First-principles data

crystal & symmetry & case & functional & remark & result \\
\hline
W2Mo & Fmmm & +1.5% uniaxial strain along [010] & PET-MAD-S 1.6 (machine-learned potential) & - & E$_{strain}$ 3.292 meV per atom; tension-positive uniaxial stress 4.412 GPa \\
WMo$_3$N$_4$ & P-6m2 & uniaxially strained by -1.5% along [0001] & DFT-PBEsol & - & N(E) within ~0.2 eV of E$_F$ 0.360 states/eV per atom; E$_{strain}$ 5.206 meV per atom; tension-positive uniaxial stress -10.97 GPa \\
KLiTa$_2$Se$_6$ & R3 & - & MACE-MPA-0 (machine-learned potential) & without LO-TO splitting & highest phonon wavenumber at q = 0 (without LO–TO splitting) 266 1/cm \\
Ga$_5$P$_3$As$_2$ & I-4m2 & - & DFT-PBEsol & - & volume 21.1 A^3/atom \\
4H-silicon carbide & P6$_3$mc & P63mc starting geometry & GFN1-xTB (tight binding) & - & relative energy E$_{rel}$ (reference: R3m structure) 9.05 meV per atom \\
Al$_5$P$_2$As$_3$ & I-4m2 & uniaxially strained by -2% along [100] & DFT-PBEsol & - & lowest Γ-point phonon frequency excluding acoustic modes (imaginary reported as negative) 72.50 1/cm; mean high-frequency relative permittivity 9.020; orientationally averaged refractive index in the long-wavelength limit 3.003 \\
Cs2TlGaI3F3 & R3m & - & DFT-PBE & - & mass per unit volume 4.456 g/cm3; average nearest-neighbor distance 2.790 Å; a-axis lattice constant 8.208 Å; length of lattice vector c 18.73 Å; average distance from the I site to its first coordination shell 3.038 Å \\
BN & Fmm2 & -3% uniaxial strain along [010] & r2SCAN+rVV10 & - & hole effective mass (harmonic mean over directions) 0.921 m₀; E$_{strain}$ 1.639 meV per atom; tension-positive uniaxial stress -1.470 GPa \\